Relaxed structures from a DFT study of an O vacancy near the interface of La-doped HfO2/SiO2 on Si(001)

They can include metastable forms and reference structures, such as a clean host or a free molecule. Learned potentials proposed many of the starting structures, and made any amorphous part.

A reaction's end (H6Hf29La4O127Si122), relaxed in r2SCAN:
288
Lattice="10.8885 0 0 0 10.8885 0 -0.2157 0.2866 38.3443" pbc="T T T"
Si 7.343 1.507 0.136
Si 6.411 6.615 0.316
Si 3.554 9.489 0.283
Si 9.242 3.983 0.452
Si 4.283 4.361 0.513
Si 1.638 7.026 0.456
Si 9.938 10.047 0.501
Si 0.673 0.975 0.596
Si 5.521 2.639 1.489
Si 5.31 8.339 1.517
Si 8.002 5.523 1.69
Si 10.871 8.222 1.652
Si 2.491 0.056 1.758
Si 8.239 0.106 1.793
Si 10.745 2.796 1.81
Si 2.767 5.541 1.857
Si 4.022 1.435 2.928
Si 6.714 4.075 3.028
Si 9.428 6.894 2.981
Si 6.716 9.615 2.954
Si 1.3 4.163 3.073
Si 4.073 7.002 3.104
Si 9.429 1.505 3.24
Si 1.247 9.555 3.159
Si 5.349 0.078 4.341
Si 2.684 2.786 4.376
Si 5.389 5.52 4.382
Si 10.789 5.541 4.381
Si 8.071 8.252 4.352
Si 10.802 0.075 4.49
Si 8.036 2.838 4.518
Si 2.654 8.253 4.49
Si 3.998 4.18 5.746
Si 1.321 1.44 5.788
Si 6.667 1.428 5.787
Si 9.45 4.204 5.795
Si 1.261 6.875 5.784
Si 6.755 6.873 5.754
Si 4.023 9.637 5.785
Si 9.408 9.596 5.774
Si 8.058 0.07 7.125
Si 5.329 2.818 7.135
Si 10.813 2.817 7.12
Si 2.629 5.511 7.124
Si 5.377 8.242 7.112
Si 10.792 8.256 7.131
Si 2.665 0.087 7.163
Si 8.101 5.55 7.163
Si 9.428 1.445 8.469
Si 3.988 1.468 8.523
Si 1.275 4.166 8.496
Si 6.714 4.168 8.492
Si 3.999 6.884 8.473
Si 9.453 6.915 8.517
Si 1.278 9.608 8.502
Si 6.717 9.607 8.495
Si 5.377 0.106 9.848
Si 10.814 0.12 9.84
Si 8.046 2.775 9.849
Si 10.822 5.546 9.849
Si 2.603 2.805 9.872
Si 5.352 5.533 9.852
Si 2.641 8.227 9.857
Si 8.078 8.266 9.861
Si 9.442 4.15 11.135
Si 3.98 4.155 11.2
Si 6.72 6.897 11.215
Si 4.014 9.631 11.171
Si 9.435 9.667 11.178
Si 1.255 1.467 11.268
Si 6.68 1.45 11.288
Si 1.298 6.862 11.256
Si 8.081 5.455 12.494
Si 5.37 8.304 12.549
Si 10.801 8.311 12.5
Si 8.107 0.106 12.608
Si 5.24 2.802 12.644
Si 10.743 2.865 12.593
Si 2.654 5.445 12.627
Si 2.685 10.976 12.559
Si 9.46 6.862 13.754
Si 6.676 4.172 13.906
Si 4.034 6.9 13.87
Si 1.283 9.658 13.875
Si 9.402 1.526 13.999
Si 6.741 9.637 13.963
Si 3.879 1.44 14.111
Si 1.265 4.087 14.059
Si 0.285 0.488 15.103
Si 0.202 5.881 15.123
Si 7.915 7.942 15.109
Si 2.47 8.071 15.136
Si 5.617 5.808 15.21
Si 5.593 0.322 15.308
Si 7.748 2.64 15.322
Si 1.944 2.203 15.416
O 1.333 6.98 15.577
O 6.783 6.893 15.676
O 6.674 1.472 15.778
H 5.011 5.239 16.441
O 8.841 8.419 16.375
H 10.771 10.902 16.446
O 10.415 5.484 16.549
O 3.174 8.589 16.52
O 8.208 3.449 16.671
O 5.029 10.496 16.673
O 1.957 2.399 17.082
Si 3.753 9.816 17.389
O 2.581 10.872 17.626
Si 8.878 8.354 17.976
Si 10.491 5.684 18.13
Si 8.141 3.97 18.198
Si 1.893 1.292 18.304
O 7.192 5.281 18.389
O 7.407 7.981 18.522
O 9.401 9.781 18.475
O 9.85 7.145 18.566
O 0.362 0.843 18.694
O 9.612 4.453 18.703
O 1.092 5.689 18.742
O 4.215 9.246 18.84
O 7.596 2.746 19.086
O 5.169 6.765 19.074
Si 6.787 6.631 19.198
Si 10.295 10.682 19.486
O 2.639 1.736 19.654
Si 4.26 7.903 19.762
O 5.859 0.83 19.889
O 3.263 4.761 19.901
Si 2.058 5.829 20.03
O 2.776 7.299 20.045
Si 6.627 2.197 20.248
O 0.339 9.536 20.238
O 5.563 3.437 20.503
O 9.379 0.542 20.55
O 7.239 6.636 20.748
Si 4.267 4.24 21.047
O 5.043 8.519 21.061
O 2.795 10.253 21.055
Hf 4.809 10.661 21.177
O 0.752 3.018 21.302
O 1.126 5.607 21.358
La 9.899 7.332 21.524
Si 1.335 9.748 21.53
Hf 2.131 1.644 21.637
O 7.441 2.058 21.644
O 9.572 4.887 21.584
O 8.428 9.148 21.683
H 3.376 3.428 21.898
Si 0.156 4.338 21.973
O 4.9 5.381 21.991
Hf 8.343 0.229 22.221
O 0.846 0.222 22.297
O 4.094 1.27 22.289
Hf 6.751 8.206 22.386
O 1.166 8.446 22.392
La 7.366 4.529 22.458
O 6.261 10.362 22.524
O 7.927 6.744 23.1
O 0.14 4.144 23.569
O 9.562 0.534 23.678
O 2.642 6.709 23.71
O 2.021 1.912 23.784
O 10.252 7.433 23.769
O 5.316 7.886 23.837
Hf 4.436 6.073 23.913
H 3.862 3.947 24.119
O 5.939 2.367 24.188
Hf 4.054 1.835 24.348
O 7.556 9.02 24.329
O 6.32 5.079 24.422
Hf 0.501 0.787 24.532
Hf 1.195 7.822 24.455
O 1.344 9.886 24.929
Hf 8.667 7.419 24.984
O 4.136 10.756 24.963
Hf 5.847 9.683 25.209
Hf -0.108 4.275 25.531
O 0.802 6.044 25.503
O 9.045 5.437 25.564
O 10.443 2.146 25.741
Hf 6.071 3.64 25.777
O 4.251 5.868 25.903
O 9.849 8.438 26.249
O 4.354 2.591 26.299
O 2.285 7.921 26.289
O 7.796 3.045 26.478
Hf 2.805 9.866 26.541
O 1.981 0.903 26.608
O 4.833 8.663 26.574
O 6.64 10.856 26.591
O 1.608 3.976 26.808
Hf 2.375 5.921 26.791
O 7.466 7.337 26.826
O 6.332 5.011 27.367
Hf 5.44 6.853 27.353
Hf 9.235 1.965 27.462
O 9.962 4.079 27.541
Hf 8.324 5.373 27.528
O 9.719 10.888 27.756
Hf 3.203 1.959 27.851
Hf 9.028 8.734 28.01
O 4.07 10.864 27.955
O 3.822 5.956 28.309
O 1.124 6.123 28.409
O 1.734 9.56 28.406
Hf 6.173 0.313 28.492
O 9.257 6.749 28.694
O -0.09 2.117 28.82
Hf 0.722 4.058 28.823
O 7.635 1.736 28.921
O 7.424 9.573 28.992
O 5.061 2.08 29.096
O 2.555 3.377 29.183
Hf 0.359 11.019 29.204
O 5.8 7.21 29.309
O 8.073 4.578 29.424
O 10.358 9.121 29.502
O 2.277 0.905 29.579
Hf 1.171 7.717 29.708
O 3.228 8.006 29.84
Hf 3.279 10.022 29.952
Hf 6.713 3.25 30.124
O 5.286 10.199 30.13
Hf 4.159 6.152 30.249
O 5.133 4.412 30.527
Hf 6.485 8.614 30.629
O -0.031 4.621 30.66
O 2.198 5.772 30.848
Hf 9.101 5.872 30.79
O 8.13 7.607 30.883
O -0.143 7.118 31.029
O -0.09 0.52 31.195
La 3.61 2.329 31.169
O 1.497 9.262 31.184
O 6.14 1.997 31.668
O 1.203 2.891 31.759
O 7.87 4.28 31.847
Si 1.362 4.67 31.812
O 5.136 7.429 31.754
O 3.388 10.866 31.854
La 9.782 8.93 32.011
Si 0.064 1.788 32.196
O 9.46 2.355 32.304
O 7.259 9.578 32.463
O 2.964 4.296 32.559
O 9.277 6.554 32.931
Hf 2.306 9.691 33.049
Si 8.496 3.403 33.065
O 0.678 5.229 33.159
Si 6.056 1.966 33.291
Si 4.644 7.434 33.315
O 3.109 7.923 33.348
O 4.844 3.033 33.631
O 0.54 1.33 33.702
O 5.792 0.459 33.82
Si 3.998 4.448 33.793
O 4.812 5.863 33.756
O 7.406 2.564 33.92
Si 10.161 5.616 33.871
O 0.32 9.719 33.877
Si 6.489 9.855 33.873
O 9.336 4.24 34.142
O 5.505 8.566 34.106
O 3.07 10.669 34.611
Si 0.062 11.075 34.777
O 3.279 4.449 35.212
O 7.413 9.875 35.22
O 9.44 0.526 35.26
O 10.523 6.207 35.327
Si 2.632 0.405 36.006
O 2.754 2.023 36.03
O 1.013 10.993 36.087
Si 8.255 10.817 36.232
Si 2.502 3.583 36.317
O 0.954 4.073 36.315
Si 0.1 5.418 36.654
O 7.262 0.983 37.016
O 3.489 10.641 37.235
H 6.829 7.423 37.423
O 9.046 9.961 37.37
O 9.693 4.995 37.507
O 0.968 6.481 37.487
H 0.799 1.818 37.623
O 3.136 3.94 37.741
O 8.017 3.129 38.195
O 5.079 5.765 38.195
O 2.409 8.487 38.23

A reaction's end (H6Hf29La4O127Si122), relaxed in r2SCAN:
288
Lattice="10.8885 0 0 0 10.8885 0 -0.2157 0.2866 38.3443" pbc="T T T"
Si 7.339 1.498 0.138
Si 6.411 6.605 0.318
Si 3.555 9.476 0.284
Si 9.239 3.972 0.452
Si 4.284 4.352 0.513
Si 1.641 7.015 0.466
Si 9.935 10.035 0.5
Si 0.669 0.963 0.595
Si 5.519 2.629 1.49
Si 5.309 8.327 1.519
Si 8.001 5.512 1.691
Si 10.868 8.21 1.652
Si 2.49 0.045 1.756
Si 8.236 0.094 1.792
Si 10.743 2.785 1.809
Si 2.769 5.528 1.862
Si 4.02 1.423 2.927
Si 6.712 4.064 3.029
Si 9.426 6.882 2.982
Si 6.714 9.604 2.955
Si 1.298 4.151 3.075
Si 4.074 6.99 3.107
Si 9.426 1.493 3.239
Si 1.245 9.544 3.158
Si 5.345 0.066 4.342
Si 2.681 2.773 4.377
Si 5.388 5.508 4.384
Si 10.787 5.528 4.382
Si 8.068 8.24 4.353
Si 10.8 0.063 4.489
Si 8.033 2.826 4.517
Si 2.651 8.241 4.489
Si 3.995 4.168 5.746
Si 1.317 1.428 5.788
Si 6.664 1.416 5.787
Si 9.446 4.191 5.795
Si 1.258 6.863 5.784
Si 6.753 6.861 5.756
Si 4.019 9.625 5.785
Si 9.405 9.585 5.773
Si 8.055 0.058 7.124
Si 5.325 2.806 7.134
Si 10.808 2.803 7.12
Si 2.625 5.499 7.123
Si 5.372 8.229 7.112
Si 10.788 8.244 7.13
Si 2.66 0.073 7.163
Si 8.097 5.537 7.164
Si 9.424 1.431 8.47
Si 3.984 1.455 8.521
Si 1.269 4.154 8.494
Si 6.71 4.156 8.493
Si 3.994 6.871 8.473
Si 9.449 6.903 8.517
Si 1.272 9.595 8.503
Si 6.713 9.595 8.493
Si 5.373 0.093 9.844
Si 10.807 0.105 9.842
Si 10.816 5.532 9.847
Si 2.596 2.791 9.867
Si 8.042 2.762 9.851
Si 5.347 5.52 9.853
Si 2.634 8.212 9.857
Si 8.073 8.254 9.86
Si 9.438 4.139 11.137
Si 3.971 4.141 11.196
Si 6.717 6.884 11.214
Si 4.01 9.616 11.164
Si 9.427 9.652 11.182
Si 6.675 1.436 11.286
Si 1.248 1.455 11.265
Si 1.29 6.847 11.256
Si 8.077 5.445 12.497
Si 5.364 8.29 12.544
Si 10.79 8.29 12.504
Si 2.68 10.961 12.548
Si 8.1 0.094 12.611
Si 5.233 2.789 12.636
Si 10.738 2.853 12.595
Si 2.643 5.427 12.624
Si 9.454 6.843 13.771
Si 6.665 4.16 13.899
Si 4.025 6.883 13.858
Si 1.278 9.645 13.863
Si 9.394 1.518 14.001
Si 6.731 9.622 13.963
Si 3.872 1.426 14.097
Si 1.257 4.074 14.067
Si 0.28 0.472 15.093
Si 0.197 5.864 15.15
Si 7.901 7.929 15.114
Si 2.465 8.057 15.122
Si 5.602 5.793 15.205
Si 5.579 0.311 15.302
Si 7.733 2.633 15.321
Si 1.947 2.185 15.411
O 1.328 6.971 15.574
O 6.766 6.879 15.671
O 6.664 1.459 15.764
H 4.993 5.221 16.432
O 8.82 8.407 16.385
H 10.758 10.86 16.422
O 3.187 8.575 16.491
O 10.437 5.466 16.585
O 8.167 3.449 16.671
O 5.009 10.504 16.668
O 1.991 2.375 17.078
Si 3.748 9.793 17.383
O 2.552 10.826 17.619
Si 8.843 8.341 17.986
Si 8.077 3.967 18.201
Si 10.456 5.659 18.172
Si 1.862 1.25 18.277
O 7.154 5.298 18.379
O 7.364 7.985 18.521
O 9.383 9.759 18.495
O 0.308 0.857 18.593
O 9.806 7.127 18.583
O 9.554 4.428 18.707
O 1.03 5.671 18.839
O 4.226 9.219 18.814
O 7.487 2.757 19.077
O 5.109 6.766 19.075
Si 6.719 6.638 19.186
Si 10.279 10.718 19.454
O 2.564 1.64 19.676
Si 4.218 7.914 19.786
O 5.7 0.932 19.961
O 3.217 4.747 20.009
Si 2.04 5.824 20.101
O 2.739 7.301 20.077
Si 6.521 2.274 20.282
O 0.344 9.639 20.252
O 9.358 0.62 20.484
O 5.556 3.566 20.597
O 7.171 6.659 20.743
O 2.868 9.954 21.008
O 5.078 8.505 21.06
Hf 4.741 10.653 21.241
O 0.655 3.128 21.252
Si 4.072 4.058 21.256
O 1.086 5.682 21.448
O 9.501 5.004 21.527
La 9.946 7.416 21.476
Si 1.37 9.839 21.531
Hf 2.208 1.982 21.616
O 7.412 2.112 21.644
O 8.454 9.202 21.612
Si 0.049 4.423 21.962
Hf 8.331 0.299 22.143
O 4.71 5.318 22.149
O 1.043 0.365 22.283
La 7.255 4.631 22.345
Hf 6.798 8.286 22.309
O 3.924 1.062 22.468
O 0.979 8.626 22.475
O 6.315 10.393 22.489
O 7.886 6.797 23.085
O -0.032 4.131 23.545
O 9.588 0.579 23.579
H 3.052 4.257 23.723
O 2.697 7.043 23.707
O 10.25 7.308 23.748
O 1.983 2.118 23.839
Hf 4.458 6.31 23.896
O 5.402 8.022 23.851
O 5.568 2.504 24.113
O 7.658 9.08 24.336
Hf 0.5 0.83 24.411
O 6.26 5.133 24.406
Hf 3.848 1.638 24.541
H 3.097 4.391 24.463
Hf 1.12 7.91 24.483
Hf 8.673 7.406 24.936
O 1.333 9.966 24.985
O 4.239 10.621 24.977
Hf 5.958 9.616 25.273
O 0.883 5.989 25.398
Hf -0.134 4.273 25.508
O 9.041 5.447 25.604
O 10.503 2.124 25.735
Hf 6.102 3.625 25.7
O 4.194 5.886 25.857
O 9.918 8.389 26.209
O 4.358 2.75 26.343
O 7.787 2.83 26.27
O 2.221 7.944 26.338
O 2.343 1.012 26.371
Hf 2.872 9.853 26.547
O 4.829 8.619 26.603
O 6.712 10.818 26.668
O 1.562 3.997 26.826
Hf 2.338 5.953 26.802
O 7.464 7.405 26.81
O 6.402 4.995 27.308
Hf 5.435 6.801 27.337
Hf 9.22 1.937 27.391
O 9.892 4.047 27.538
Hf 8.363 5.461 27.565
O 9.734 10.871 27.743
Hf 3.306 1.995 27.89
Hf 9.056 8.79 27.952
O 4.123 10.858 27.987
O 3.835 5.907 28.291
O 1.093 6.122 28.416
O 1.737 9.644 28.37
Hf 6.218 0.31 28.547
O 9.279 6.825 28.702
O -0.07 2.094 28.777
Hf 0.713 4.023 28.795
O 7.656 1.787 28.913
O 7.47 9.58 29.047
O 5.083 2.09 29.112
O 2.558 3.392 29.199
Hf 0.362 11.03 29.245
O 5.803 7.198 29.288
O 8.064 4.65 29.446
O 10.362 9.132 29.494
O 2.289 0.921 29.568
Hf 1.148 7.727 29.699
O 3.213 8.01 29.767
Hf 3.287 10.029 29.942
Hf 6.734 3.285 30.142
Hf 4.144 6.156 30.233
O 5.299 10.192 30.161
O 5.142 4.428 30.526
O -0.016 4.625 30.647
Hf 6.487 8.592 30.621
Hf 9.118 5.876 30.832
O 2.195 5.808 30.856
O 8.118 7.58 30.925
O -0.136 7.138 31.052
O 1.513 9.29 31.144
O -0.088 0.531 31.225
La 3.612 2.333 31.192
O 6.156 2.012 31.67
O 5.107 7.431 31.737
O 1.205 2.897 31.769
Si 1.363 4.683 31.8
O 3.385 10.883 31.849
O 7.887 4.279 31.863
La 9.756 8.945 32.016
Si 0.071 1.8 32.225
O 9.464 2.356 32.334
O 2.969 4.31 32.543
O 7.263 9.578 32.46
O 9.285 6.552 32.952
Hf 2.299 9.706 33.039
Si 8.501 3.405 33.092
O 0.677 5.224 33.154
Si 6.059 1.974 33.293
Si 4.625 7.442 33.303
O 3.092 7.935 33.334
O 4.841 3.041 33.619
O 0.552 1.339 33.725
O 5.791 0.465 33.811
Si 3.991 4.456 33.788
O 4.798 5.875 33.757
O 7.4 2.575 33.938
Si 10.173 5.615 33.889
O 0.314 9.728 33.862
Si 6.486 9.858 33.865
O 5.492 8.575 34.086
O 9.341 4.244 34.166
O 3.066 10.664 34.604
Si 0.062 11.072 34.785
O 3.265 4.438 35.201
O 7.407 9.874 35.213
O 9.437 0.519 35.259
O 10.545 6.206 35.339
Si 2.633 0.392 36.008
O 2.754 2.01 36.029
O 1.015 10.972 36.089
Si 8.25 10.809 36.233
Si 2.5 3.571 36.316
O 0.952 4.056 36.317
Si 0.105 5.405 36.666
O 7.257 0.975 37.014
O 3.492 10.623 37.23
H 6.829 7.413 37.424
O 9.042 9.95 37.365
O 9.689 4.984 37.504
O 0.977 6.458 37.502
H 0.794 1.805 37.621
O 3.143 3.933 37.733
O 8.015 3.118 38.192
O 5.079 5.756 38.193
O 2.408 8.475 38.229

A reaction's end (H6Hf29La4O127Si122), relaxed in r2SCAN:
288
Lattice="10.8885 0 0 0 10.8885 0 -0.2157 0.2866 38.3443" pbc="T T T"
Si 7.341 1.505 0.135
Si 6.409 6.614 0.317
Si 3.552 9.487 0.283
Si 9.239 3.981 0.452
Si 4.281 4.36 0.513
Si 1.635 7.024 0.456
Si 9.936 10.045 0.501
Si 0.67 0.973 0.596
Si 5.519 2.637 1.489
Si 5.308 8.338 1.517
Si 8 5.522 1.691
Si 10.869 8.22 1.652
Si 2.489 0.054 1.758
Si 8.237 0.104 1.792
Si 10.743 2.795 1.81
Si 2.765 5.539 1.857
Si 4.02 1.433 2.927
Si 6.711 4.074 3.028
Si 9.426 6.893 2.981
Si 6.714 9.614 2.954
Si 1.298 4.161 3.073
Si 4.07 7 3.104
Si 9.426 1.503 3.239
Si 1.244 9.554 3.159
Si 5.346 0.076 4.341
Si 2.682 2.784 4.376
Si 5.386 5.519 4.382
Si 10.787 5.539 4.381
Si 8.068 8.251 4.352
Si 10.8 0.074 4.49
Si 8.033 2.837 4.518
Si 2.651 8.252 4.49
Si 3.996 4.179 5.746
Si 1.318 1.439 5.788
Si 6.664 1.426 5.787
Si 9.447 4.202 5.795
Si 1.258 6.873 5.784
Si 6.753 6.871 5.755
Si 4.02 9.635 5.785
Si 9.405 9.595 5.774
Si 8.056 0.069 7.125
Si 5.326 2.817 7.135
Si 10.81 2.815 7.12
Si 2.626 5.51 7.124
Si 5.374 8.24 7.112
Si 10.789 8.255 7.131
Si 2.663 0.085 7.163
Si 8.099 5.548 7.163
Si 9.426 1.443 8.469
Si 3.985 1.466 8.523
Si 1.272 4.164 8.496
Si 6.711 4.167 8.492
Si 3.996 6.883 8.473
Si 9.451 6.913 8.517
Si 1.275 9.606 8.502
Si 6.714 9.605 8.495
Si 5.374 0.105 9.848
Si 10.811 0.119 9.84
Si 8.043 2.773 9.849
Si 10.819 5.544 9.848
Si 2.6 2.803 9.872
Si 5.35 5.531 9.853
Si 2.638 8.225 9.857
Si 8.075 8.264 9.861
Si 9.439 4.149 11.135
Si 3.977 4.153 11.2
Si 6.717 6.895 11.215
Si 4.011 9.629 11.171
Si 9.432 9.665 11.178
Si 6.677 1.449 11.288
Si 1.252 1.465 11.268
Si 1.295 6.86 11.256
Si 8.078 5.454 12.495
Si 5.367 8.302 12.549
Si 10.797 8.309 12.5
Si 8.104 0.104 12.609
Si 5.237 2.8 12.644
Si 10.74 2.863 12.593
Si 2.65 5.443 12.627
Si 2.682 10.974 12.558
Si 9.457 6.86 13.754
Si 6.673 4.17 13.907
Si 4.031 6.898 13.87
Si 1.28 9.656 13.874
Si 9.399 1.524 13.999
Si 6.737 9.635 13.964
Si 3.876 1.438 14.11
Si 1.262 4.085 14.059
Si 0.282 0.486 15.103
Si 0.199 5.88 15.124
Si 7.911 7.94 15.11
Si 2.467 8.069 15.135
Si 5.613 5.806 15.21
Si 5.589 0.32 15.309
Si 7.745 2.638 15.323
Si 1.941 2.2 15.415
O 1.33 6.978 15.577
O 6.779 6.891 15.676
O 6.671 1.47 15.779
H 5.007 5.237 16.441
O 8.837 8.418 16.376
H 10.768 10.899 16.445
O 10.412 5.482 16.55
O 3.172 8.588 16.518
O 8.205 3.446 16.672
O 5.023 10.497 16.674
O 1.954 2.396 17.082
Si 3.749 9.813 17.389
O 2.576 10.867 17.628
Si 8.874 8.352 17.977
Si 10.488 5.682 18.131
Si 8.138 3.967 18.199
Si 1.888 1.289 18.304
O 7.189 5.278 18.39
O 7.403 7.978 18.522
O 9.396 9.778 18.477
O 9.847 7.143 18.567
O 0.356 0.841 18.692
O 9.609 4.45 18.703
O 1.089 5.688 18.742
O 4.212 9.242 18.84
O 7.594 2.743 19.087
O 5.166 6.761 19.076
Si 6.784 6.628 19.199
Si 10.291 10.68 19.487
O 2.633 1.732 19.654
Si 4.257 7.901 19.763
O 5.857 0.828 19.892
O 3.26 4.759 19.901
Si 2.055 5.827 20.03
O 2.773 7.297 20.046
Si 6.624 2.194 20.25
O 0.337 9.535 20.238
O 5.56 3.435 20.505
O 9.376 0.54 20.552
O 7.236 6.633 20.749
Si 4.264 4.238 21.048
O 5.042 8.517 21.061
O 2.793 10.249 21.056
Hf 4.807 10.659 21.181
O 0.749 3.016 21.302
O 1.123 5.606 21.358
La 9.896 7.33 21.525
Si 1.333 9.746 21.53
Hf 2.128 1.644 21.637
O 7.439 2.056 21.646
O 9.569 4.885 21.584
O 8.424 9.146 21.684
H 3.372 3.427 21.899
Si 0.153 4.337 21.974
O 4.897 5.38 21.992
Hf 8.34 0.227 22.223
O 0.844 0.221 22.297
O 4.091 1.27 22.29
Hf 6.748 8.203 22.386
O 1.161 8.445 22.393
La 7.363 4.526 22.459
O 6.257 10.36 22.529
O 7.924 6.742 23.101
O 0.138 4.144 23.569
O 9.56 0.531 23.679
O 2.64 6.709 23.711
O 2.018 1.911 23.785
O 10.249 7.429 23.769
O 5.313 7.885 23.837
Hf 4.433 6.072 23.913
H 3.857 3.946 24.121
O 5.936 2.367 24.188
Hf 4.05 1.835 24.349
O 7.555 9.017 24.329
O 6.317 5.078 24.423
Hf 0.499 0.785 24.533
Hf 1.192 7.821 24.456
O 1.342 9.884 24.93
Hf 8.665 7.417 24.985
O 4.133 10.755 24.963
Hf 5.845 9.683 25.207
Hf -0.109 4.273 25.531
O 0.8 6.042 25.504
O 9.043 5.435 25.564
O 10.441 2.145 25.741
Hf 6.069 3.638 25.777
O 4.249 5.867 25.904
O 9.848 8.436 26.249
O 4.352 2.59 26.3
O 2.284 7.92 26.29
O 7.794 3.045 26.479
Hf 2.804 9.865 26.541
O 1.979 0.902 26.609
O 4.832 8.663 26.573
O 6.638 10.857 26.589
O 1.606 3.974 26.809
Hf 2.373 5.919 26.792
O 7.465 7.334 26.827
O 6.33 5.01 27.368
Hf 5.438 6.852 27.353
Hf 9.233 1.964 27.462
O 9.96 4.078 27.541
Hf 8.322 5.37 27.527
O 9.718 10.886 27.756
Hf 3.201 1.958 27.852
Hf 9.027 8.732 28.01
O 4.069 10.863 27.955
O 3.82 5.955 28.31
O 1.122 6.121 28.409
O 1.733 9.558 28.407
Hf 6.172 0.311 28.491
O 9.255 6.746 28.695
O -0.091 2.116 28.82
Hf 0.721 4.056 28.823
O 7.634 1.734 28.921
O 7.423 9.571 28.991
O 5.06 2.079 29.096
O 2.554 3.376 29.184
Hf 0.358 11.017 29.204
O 5.799 7.209 29.309
O 8.072 4.576 29.424
O 10.357 9.12 29.502
O 2.275 0.904 29.579
Hf 1.171 7.715 29.709
O 3.227 8.005 29.842
Hf 3.278 10.021 29.952
Hf 6.711 3.248 30.123
O 5.285 10.198 30.13
Hf 4.158 6.151 30.249
O 5.132 4.411 30.526
Hf 6.483 8.613 30.629
O -0.032 4.619 30.661
O 2.196 5.772 30.847
Hf 9.1 5.87 30.79
O 8.129 7.606 30.883
O -0.145 7.116 31.029
O -0.092 0.519 31.195
La 3.609 2.327 31.169
O 1.495 9.261 31.184
O 6.138 1.996 31.668
O 1.202 2.891 31.76
O 7.869 4.28 31.847
Si 1.361 4.67 31.811
O 5.136 7.427 31.754
O 3.387 10.865 31.854
La 9.78 8.928 32.011
Si 0.063 1.788 32.196
O 9.459 2.355 32.303
O 7.257 9.578 32.462
O 2.964 4.296 32.557
O 9.275 6.553 32.931
Hf 2.305 9.689 33.049
Si 8.495 3.402 33.064
O 0.678 5.228 33.159
Si 6.055 1.965 33.291
Si 4.643 7.433 33.315
O 3.109 7.922 33.347
O 4.843 3.032 33.63
O 0.539 1.329 33.701
O 5.791 0.458 33.82
Si 3.996 4.447 33.792
O 4.811 5.862 33.757
O 7.405 2.563 33.92
Si 10.16 5.615 33.871
O 0.319 9.718 33.877
Si 6.488 9.854 33.872
O 9.335 4.239 34.142
O 5.504 8.565 34.106
O 3.069 10.668 34.61
Si 0.061 11.074 34.777
O 3.274 4.447 35.21
O 7.412 9.874 35.219
O 9.438 0.525 35.26
O 10.521 6.206 35.327
Si 2.63 0.403 36.006
O 2.753 2.021 36.031
O 1.012 10.991 36.087
Si 8.254 10.815 36.231
Si 2.499 3.582 36.316
O 0.952 4.071 36.315
Si 0.098 5.417 36.654
O 7.261 0.982 37.016
O 3.487 10.639 37.235
H 6.827 7.422 37.424
O 9.044 9.959 37.369
O 9.69 4.993 37.506
O 0.965 6.48 37.488
H 0.796 1.817 37.624
O 3.134 3.94 37.74
O 8.014 3.128 38.195
O 5.077 5.764 38.195
O 2.407 8.485 38.23
